| compound | space group | system | method | remark | surface energy per unit area [J/m2] |
|---|---|---|---|---|---|
| Cs₂MoOBr₅ | I4mm, #107 | (100) surface, 15.0 Å film | r2SCAN meta-GGA | - | 0.10 |
| Y5RhAu4 | P4/mmm | (110) surface, 5.0 Å film | HSE06 hybrid DFT | doubtful: it includes the strain energy of another functional's geometry | 1.02 |
| ZrAuGa | F4̄3m, #216 | (110) surface, 4.4 Å film | r2SCAN meta-GGA | - | 1.70 |
| Ti2Al | P-62m | (10-10) surface, 17.3 Å film | PET-OMat-S (machine-learned potential) | - | 1.67 |
| CdHg₂ZnS₄ | P3m1, #156 | (112̄0) surface, 8.1 Å film | MACE-MPA-0 (machine-learned potential) | - | 0.18 |
| Sc3Rh | Pnma | (010) surface, 8.4 Å film | HSE06 hybrid DFT | doubtful: it includes the strain energy of another functional's geometry | 1.37 |
| Sc3Ru3Ge2Si | P-62m | (10-10) surface, 12.0 Å film | SevenNet-0 (machine-learned potential) | - | 1.61 |
| Pd₂AuIn₂ | P4/mbm, #127 | (100) surface, 7.4 Å film | DFT (PBEsol) | - | 1.31 |